r2SCAN molecular dynamics gives the As PKA in ordered In₀.₅Ga₀.₅As (CuAu-type ordered zinc blende, 2 Ga + 2 In nearest neighbours, 144-atom supercell, 0 K, PKA along [-1 0.89 0.53], 12° from the nearest bond, impact parameter 0.5 Å to the Ga atom 2.4 Å ahead along the path) (remark: not checked against measurements; from the kinematics of one head-on collision with a free atom) a lowest H ion impact energy that can deliver the threshold recoil for any residual damage of 198 eV, a lowest He ion impact energy that can deliver the threshold recoil for any residual damage of 54.0 eV, a lowest B ion impact energy that can deliver the threshold recoil for any residual damage of 23.6 eV, a lowest F ion impact energy that can deliver the threshold recoil for any residual damage of 16.1 eV, a lowest Ar ion impact energy that can deliver the threshold recoil for any residual damage of 11.5 eV and a lowest As ion impact energy that can deliver the threshold recoil for any residual damage of 10.4 eV.